Be₂ZnHgS₄ (space group No. 6)
functional: r²SCAN
bulk modulus: 80 GPa

CuIrRu8Ni6 (space group C2/m)
functional: GGA-PBEsol
bulk modulus: 285 GPa

Ni$_{5}$Pt$_{2}$Fe$_{3}$ (space group P4/mmm, #123)
functional: SevenNet-0 (machine-learned potential)
bulk modulus: 230 GPa

VCu$_{3}$SSe$_{3}$ (space group R3m, #160)
functional: PET-OMAD-S+D3(BJ) (machine-learned potential)
bulk modulus: 47 GPa

AgAu$_{2}$Y$_{3}$CdMg$_{2}$ (space group Amm2, #38)
functional: GGA-PBEsol
bulk modulus: 78 GPa

NbTiCAs (space group P$\bar{6}$m2, #187)
functional: GGA-PBEsol
bulk modulus: 205 GPa

Cs5KH4F2 (space group C2/m)
functional: HSE06
bulk modulus: 13 GPa

Ta6WMo5 (space group Immm)
functional: GGA-PBEsol
bulk modulus: 250 GPa

Au$_{2}$Ca$_{3}$SrO$_{4}$Cl$_{2}$ (space group Pm, #6)
functional: GGA-PBEsol
bulk modulus: 61 GPa

Zn$_{4}$Pt$_{2}$La (space group P4$_{2}$/mnm, #136)
functional: GGA-PBEsol
bulk modulus: 118 GPa

ScLaO$_{3}$ (space group R$\bar{3}$, #148)
functional: GGA-PBEsol
bulk modulus: 136 GPa

InAu$_{5}$Pd$_{6}$ (space group Immm, #71)
functional: GGA-PBEsol
bulk modulus: 180 GPa

PdSr$_{2}$Ge$_{2}$ (space group C2/m, #12)
functional: SevenNet-l3i5 (machine-learned potential)
bulk modulus: 41 GPa

Al$_{6}$Ta (space group I4/mmm, #139)
functional: MACE-MPA-0 (machine-learned potential)
bulk modulus: 105 GPa

PbSnCd$_{2}$PAs$_{3}$ (space group P1, #1)
functional: r²SCAN
bulk modulus: 54 GPa

Ga$_{3}$Co$_{4}$Ta (space group I4/mmm, #139)
functional: GGA-PBEsol
bulk modulus: 210 GPa

LaSrO$_{4}$ (space group C2/m, #12)
functional: SevenNet-l3i5 (machine-learned potential)
bulk modulus: 57 GPa

MoWTl2O8 (space group Immm)
functional: MACE-MPA-0 (machine-learned potential)
bulk modulus: 138 GPa

Ag3AsSe4 (space group Pmn21)
functional: GGA-PBEsol
bulk modulus: 42 GPa

TaHf$_{3}$SiC (space group Aem2, #39)
functional: GGA-PBEsol
bulk modulus: 182 GPa

TaNi5 (space group P2/m)
functional: EAM (force field)
bulk modulus: 204 GPa

Hg$_{3}$CdSeS$_{3}$ (space group R3m, #160)
functional: PET-MAD-S 1.6 (machine-learned potential)
bulk modulus: 53 GPa

PbTi$_{3}$Ca$_{2}$O$_{10}$ (space group P$\bar{1}$, #2)
functional: MACE-MPA-0+D3(BJ) (machine-learned potential)
bulk modulus: 105 GPa

RuRhZnSn (space group F-43m)
functional: GGA-PBEsol
bulk modulus: 203 GPa

Zn2TeSe (space group P4mm)
functional: r2SCAN+rVV10
bulk modulus: 25 GPa

Co$_{12}$Ti$_{3}$Ta (space group Immm, #71)
functional: GGA-PBEsol
bulk modulus: 215 GPa

chalcopyrite CdSiP$_{2}$
functional: r²SCAN
bulk modulus: 84 GPa
experimental value: bulk modulus 97 GPa (chalcopyrite)

Pt$_{2}$LaMg$_{2}$ (space group I4/mmm, #139)
functional: SevenNet-l3i5 (machine-learned potential)
bulk modulus: 82 GPa

Ca$_{2}$GeO$_{4}$ (space group Fddd, #70)
functional: HSE06
bulk modulus: 98 GPa

NbTa$_{3}$Ag$_{4}$O$_{12}$ (space group Im$\bar{3}$m, #229)
functional: SevenNet-l3i5 (machine-learned potential)
bulk modulus: 206 GPa

AlNb$_{8}$ (space group Fmmm, #69)
functional: GGA-PBEsol
bulk modulus: 176 GPa

Al$_{3}$InAs$_{3}$P (space group Pm, #6)
functional: GGA-PBEsol
bulk modulus: 71 GPa